{"compound": "ordered Hg0.25Zn0.75S", "space_group": "P3m1", "system": "shear strain of +3.38% between the [1-100] and [11-20] directions", "method": "r²SCAN", "hole effective mass (harmonic mean over directions) [m_e]": 0.593, "energy relative to the unstrained structure [meV per atom]": 2.005, "shear component of the stress tensor [GPa]": 0.897}
{"compound": "TiIrO4", "space_group": "Cmmm", "system": "shear strain of +1.8% between the [010] and [100] directions", "method": "PW91", "electronic DOS in a window of about ±0.2 eV centered on the Fermi energy [states/eV per atom]": 0.382, "energy relative to the unstrained structure [meV per atom]": 0.323, "shear component of the stress tensor [GPa]": 0.532}
{"compound": "InN", "space_group": "F-43m", "system": "-2.4% biaxial strain in the (001) plane", "method": "PBE0", "calculated bandgap [eV]": 1.03, "experiment": "unstrained InN (zincblende, F-43m): band gap = 0.61 eV (direct)"}
{"compound": "ordered Hg0.5Zn0.5S", "space_group": "P3m1", "method": "GGA-PBE", "remark": "doubtful", "formation enthalpy [eV atom⁻¹]": -0.46}
{"compound": "In2SeS", "system": "sheet, +1.5% biaxial strain in its plane", "method": "GGA-PBE", "calculated bandgap [eV]": 1.32}
{"compound": "ScAlB2N4", "space_group": "P3m1", "method": "HSEsol", "calculated minimum direct band gap [eV]": 3.056}
{"compound": "Mn3SnC", "space_group": "Pm-3m", "method": "GGA-PBEsol", "volume [Å³/atom]": 11.3}
{"compound": "CaMg2I6", "system": "ultrathin sheet", "method": "PBEsol+D3", "calculated minimum direct band gap [eV]": 3.807}